{"compound": "Pb7S2Se2Te3", "space_group": "C2/m", "method": "PET-OMat-S (machine-learned potential)", "bulk modulus [GPa]": 40}
{"compound": "V4PbC2As", "space_group": "P-6m2", "system": "lattice parameters set to V4GaC2As values", "method": "r2SCAN meta-GGA", "bulk modulus [GPa]": 262}
{"compound": "ordered Hf1.5Zr0.5C", "space_group": "Pm", "method": "SevenNet-l3i5 (machine-learned potential)", "bulk modulus [GPa]": 123}
{"compound": "Fe2Pt3Pd2", "space_group": "C2/m", "method": "MACE-MPA-0 (machine-learned potential)", "bulk modulus [GPa]": 207}
{"compound": "Ta4Mo3", "space_group": "P6/mmm", "method": "PET-MAD-S 1.6 (machine-learned potential)", "bulk modulus [GPa]": 213}
{"compound": "ordered Mg0.4Cd0.4Zn0.2S", "space_group": "R3m", "method": "MACE-MPA-0 (machine-learned potential)", "bulk modulus [GPa]": 72}
{"compound": "CsIBr6", "space_group": "R-3", "method": "PET-MAD-S 1.6 (machine-learned potential)", "bulk modulus [GPa]": 10}
{"compound": "GaSb3P3As", "space_group": "Pm", "method": "PET-OMat-S (machine-learned potential)", "bulk modulus [GPa]": 39}
{"compound": "BaCa5O6", "space_group": "C2/m", "method": "MACE-MPA-0 (machine-learned potential)", "bulk modulus [GPa]": 93}
{"compound": "Ti3Co2Al3", "space_group": "P-62m", "method": "PET-OMat-S (machine-learned potential)", "bulk modulus [GPa]": 129}
{"compound": "TaRuFeTl", "space_group": "F-43m", "method": "r2SCAN meta-GGA", "bulk modulus [GPa]": 223}
{"compound": "ordered GaO3Br0.5Cl0.5", "space_group": "R3m", "method": "r2SCAN meta-GGA", "bulk modulus [GPa]": 18}
{"compound": "MnSnCl6", "space_group": "P312", "method": "r2SCAN meta-GGA", "remark": "not the ground state", "bulk modulus [GPa]": 38}
{"compound": "LaYBi2", "space_group": "P4/mmm", "method": "PET-OMat-S (machine-learned potential)", "bulk modulus [GPa]": 48}
{"compound": "K4Na2SbBi", "space_group": "P-6m2", "method": "r2SCAN meta-GGA", "bulk modulus [GPa]": 15}
{"compound": "Nb2CoCu", "space_group": "I4/mmm", "method": "r2SCAN meta-GGA", "bulk modulus [GPa]": 189}